Simulation summary

otherwise H-passivated Si(001)-2×1 surface with rebonded SB steps, reaction AsH2* + H* → AsH* + H2(g) (elimination from an adsorbed fragment; the group's H leaves with the other site's H) at two neighbouring rebonded atoms at a step's foot (Si-AsH2 and Si-H), in-plane supercell area 4.73 nm² by r2SCAN+rVV10 -> TS distance between the two H atoms that become bonded 0.77 Å, transition-state interatomic distance of the As–H bond broken in the reaction 2.54 Å, transition-state interatomic distance of the Si–H bond broken in the reaction 2.50 Å, lower-bound estimate of the transition structure's imaginary frequency 243 cm-1